Computed values

bare Ir(111), ordered monolayer of the thiol C11H25NS (R-SH → RS* + ½ H2, R = 11-aminoundecyl), 4.49 molecules per nm², 2 per cell / rev-vdW-DF2 / number of gauche defects in the tails: 0 per cell / number of adsorbate–surface bonds averaged over the molecules: 2.5 per molecule / average S–Ir bond length (molecule–surface): 2.47 Å
SiH3SiH2SiH2 on the Ni-terminated (100) surface of δ-Ni2Si (axes b < a < c) bearing 13.4 Si atoms per nm², 1.05 nm² cell / rev-vdW-DF2 (remark: this method missed its lab check on clean surfaces; the surface itself rearranges) / reaction energy of formation from gaseous SiH4 and gaseous H2: -1.13 eV
MgAl2O4 spinel, Re_Al center / HSE06 (remark: spin-orbit coupling matters here, and is left out; less sure for a partly filled d or f shell; the host's gap may be too narrow) / transition level ε(3+/2+) measured from the VBM: 0.81 eV / transition level ε(3+/2+) measured down from the CBM: 6.38 eV / transition level ε(2+/+) measured from the VBM: 1.69 eV / transition level ε(2+/+) measured down from the CBM: 5.49 eV / transition level ε(+/0) measured from the VBM: 4.62 eV / donor ionization energy (+/0): 2.56 eV
InGaZnO4 (amorphous, surface OH: 6.9 nm⁻²), band of the bend of OH bonded to Al and In (the lower in wavenumber of 2 such; one mode per cell) at the reacting site after the step O-AlCl2* + H2O → O-AlCl(OH)* + HCl (earlier: AlCl3 monomer binds at O-H and loses Cl as HCl), 1.2 nm² cell / PBEsol (remark: not checked against measurements; one small patch, and a learned potential made the glass; the product may have lower forms) / infrared intensity I⊥ (per cell, field perpendicular to the surface plane): 47 km/mol
4H-SiC(0001) with a monolayer of H (one on each outermost Si atom), etch step (*C)3Si• + C2F6(g) → (*C)3SiF + CF3(CF2)(g) (the dangling bond taking F from C2F6), 0.98 nm² cell / transition-state theory on RPBE//r²SCAN+rVV10 (remark: r2SCAN+rVV10 missed its lab check on barriers; on the hexagonally stacked one of this polytype's two terraces; semilocal DFT tends to lower or remove radicals' barriers) / base-10 logarithm of the reaction rate in s⁻¹ per unoccupied site, starting from the gaseous reactant at 1 Torr and 25 °C: -15.2 / base-10 logarithm of the reaction rate in s⁻¹ per unoccupied site, starting from the gaseous reactant at 1 Torr and 250 °C: -7.8 / base-10 logarithm of the reaction rate in s⁻¹ per unoccupied site, starting from the gaseous reactant at 1 Torr and 600 °C: -3.6
the aqueous oxidation of the Si-Si bond of Si(OH)2-Si on an edge of a ten-atom cage cut from silicon and capped with H, as on a (100) face (a cluster model of silicon) by H2O2 with HF, 3 further explicit waters, etchant at 1 mol/L, its parts already together, multistep oxidation / PBE0-D3(BJ)/SMD//B3LYP-D4 (remark: this method missed its lab check; in ωB97M-V/SMD it lies below a neighboring minimum, so is no barrier from that side) / ΔG at 25 °C from the separated reactants to the first transition state (Si–O bond formation with hydrogen transfer): 64.8 kJ mol⁻¹
tetragonal WSi2 (I4/mmm), freestanding 1.14 nm (110) film, 5 atomic layers, with 5.6 F atoms/nm² adsorbed in an ordered layer on the top face, 300 K, current along [1-1-1] / r²SCAN (remark: not checked against measurements; magnetic here, unlike the bulk, perhaps spuriously; functionals differ widely on its moments) / ballistic conductance normalised to width: 6.28 G₀/nm / ballistic Landauer conductance per cross-sectional area G/A: 0.428 ×10¹⁵ S/m² / ballistic conductance per unit area normalised by its bulk value: 2.81 / conductivity relative to bulk at the same constant relaxation time: 1.48 / majority-spin fraction of the ballistic conductance: 52 % / ballistic conductance ratio G/G_clean (same crystallographic direction): 1.06
Zr in place of one Si atom 2.7 Å below the Si-terminated IrSi(011) surface, axes b < a < c / rev-vdW-DF2 (remark: a whole plane shifted sideways, so it may depend on the slab's size) / h_Zr above the clean-surface top atomic plane: -2.30 Å / off-centre displacement of the zirconium atom: 0.38 Å / closest zirconium–iridium contact distance: 2.53 Å / closest zirconium–silicon contact distance: 2.99 Å / Bader effective charge of Zr: 1.68 e / largest shift in a host atom's position: 0.61 Å
trigonal Pd2Al3 (P-3m1), freestanding 1.9 nm (10-10) film, 16 atomic layers, both faces Al-terminated, 300 K, current along [1-210] / PBEsol on rescaled r²SCAN geometries (remark: not checked against measurements) / ballistic conductance per width G/W at -0.2 eV relative to the Fermi level: 11.9 G₀/nm / ballistic conductance per width G/W at -0.1 eV relative to the Fermi level: 11.7 G₀/nm / ballistic conductance per width G/W at +0.1 eV relative to the Fermi level: 11.3 G₀/nm / ballistic conductance per width G/W at +0.2 eV relative to the Fermi level: 13.3 G₀/nm
gaseous BH2I, name: iodoborane / binary-encounter-Bethe (BEB) theory on G0W0 levels//ωB97X-D3(BJ) (remark: not checked against measurements) / total electron-impact ionization cross section Q_ion(10 eV): 0.00548 Å² / total electron-impact ionization cross section Q_ion(12 eV): 0.646 Å² / total electron-impact ionization cross section Q_ion(15 eV): 2.04 Å² / total electron-impact ionization cross section Q_ion(20 eV): 4.16 Å² / total electron-impact ionization cross section Q_ion(30 eV): 6.73 Å² / total electron-impact ionization cross section Q_ion(50 eV): 8.18 Å²
product complex of the gas-phase abstraction Cu(iPr-amd) + O → Cu(CH3CH(CH2)NC(CH3)NCH(CH3)CH3) + OH, triplet; iPr-amd: N,N'-diisopropylacetamidinate / PBE0-D3(BJ)//ωB97X-D3(BJ) (remark: not checked against measurements) / enthalpy change from the free reactants at 298 K: -302.0 kJ mol⁻¹
cubic GaAs, Mg_Ga–Se_As, charge 0, atom: Mg with 3 As at 2.53 Å and 1 Se at 2.59 Å, part of the defect / HSE06 ΔSCF on r²SCAN geometries (remark: such values missed their lab check, which had only other elements; one k-point can split like atoms by about 0.3 eV; the frozen core may make Mg's shifts 10 to 20% too large) / Mg 2p core-level shift with respect to Mg_Ga in the -1 charge state: 0.67 eV
amorphous InGaZnO_x (In/Ga/Zn molar ratio 1/4/1), O atom (bonded to 1 In, 1 Ga and 1 Zn; 2.98 Å from the defect) at interstitial H (charge -1; as H on metal; nearest metals Ga at 1.5 Å, Ga at 2.6 Å, Ga at 2.6 Å, In at 2.9 Å and Zn at 3.2 Å) / HSE06 on r²SCAN geometries (remark: such values missed their lab check; a learned potential made the glass; usually not the lowest form at this charge; includes a lasting rearrangement of the glass) / NQCC C_Q for ¹⁷O: 5.98 MHz
tetragonal CuAl2 (I4/mcm), freestanding 4.8 nm (110) film, 45 atomic layers, both faces Al-terminated and cut 1.35 Å above the next Al layer, 300 K, current along [1-1-1] / RPBE on rescaled r²SCAN geometries (remark: not checked against measurements) / ballistic conductance normalised to width: 49.0 G₀/nm / ballistic Landauer conductance per cross-sectional area G/A: 0.774 ×10¹⁵ S/m² / ballistic conductance per unit area normalised by its bulk value: 0.797 / conductivity relative to bulk at the same constant relaxation time: 0.645
the product complex of the gas-phase ligand exchange Cu(iPr-amd) + SiH2I2 → CuI + SiH2IN(C(CH3)(NCH(CH3)2))(CH(CH3)2), singlet; iPr-amd: N,N'-diisopropylacetamidinate / ωB97M-V//ωB97X-D3(BJ) (remark: not checked against measurements) / enthalpy change from the free reactants at 298 K: -272.9 kJ mol⁻¹
SiO2 on Si0.75Ge0.25(110) biaxially strained to the Si lattice constant, Si dangling bond (backed by three Si, a centre of the Pb family) (charge 0; spin moment 1 μB; 0.8 Å into the Si0.75Ge0.25 from the interface; nearest its centre are Si at 0.0 Å, Si at 2.3 Å and Si at 2.3 Å) in a stack / PBEsol on HSE06 geometries (remark: atoms' shifts narrowly missed their lab check; one small model of the interface) / defect-induced initial-state Si 2p binding-energy shift averaged over 3 atoms 3.8 Å from the defect center: 0.01 eV / defect-induced initial-state Ge 2p CLS of a single atom at 3.8 Å from the centre of the defect: 0.01 eV / defect-induced initial-state Ge 2p binding-energy shift averaged over 2 atoms 3.9 Å from the defect center: 0.00 eV / defect-induced initial-state O 1s CLS of a single atom at 3.9 Å from the centre of the defect: -0.02 eV / defect-induced initial-state Si 2p CLS of a single atom at 3.9 Å from the centre of the defect: 0.00 eV